Computed values

| formula | symmetry | system | functional | remark | highest Γ-point phonon frequency [cm-1] | measured |
|---|---|---|---|---|---|---|
| SnTaGe2 | P3m1 | - | PBEsol | without LO-TO splitting | 293 | - |
| ordered Si₀.₅Ge₀.₅O₂ | #9 | biaxial ε∥ = +0.8%, (001) plane | PBEsol | without LO-TO splitting | 1083 | - |
| MgGeP2 | I-42d | +2.4% uniaxial strain along [001] | r²SCAN | without LO-TO splitting | 388 | - |
| NaCl-type cadmium(II) selenide | - | at 1 GPa | LDA | without LO-TO splitting | 114 | CdSe (wurtzite, P63mc) at ambient pressure: zone-centre TO phonon = 166 cm⁻¹ (A1 (E parallel to c)) |
| NiAs-type IrSb | - | - | LDA | without LO-TO splitting | 185 | - |
| Ti2TaMo3 | Cmmm | +2% uniaxial strain along [100], other dimensions held | EAM (force field) | without LO-TO splitting | 265 | - |
| AgIrS₂ | #166 | - | MACE-MPA-0+D3(BJ) (machine-learned potential) | without LO-TO splitting | 289 | - |
| BiCuO₄ | #65 | biaxial ε∥ = -1%, (001) plane | HSE06 | without LO-TO splitting | 734 | - |
| CaMnCoP2 | I-4m2 | - | r²SCAN | without LO-TO splitting | 430 | - |
| PbCdSn₂Se₄ | #10 | biaxial ε∥ = +0.8%, (001) plane | PBEsol | without LO-TO splitting | 151 | - |
| B₅PAs₂Sb₂ | #44 | - | PBEsol | without LO-TO splitting | 730 | - |
| HfS (hafnium monosulfide) | #109 | biaxial ε∥ = -2%, (001) plane | MACE-MPA-0+D3(BJ) (machine-learned potential) | without LO-TO splitting | 306 | - |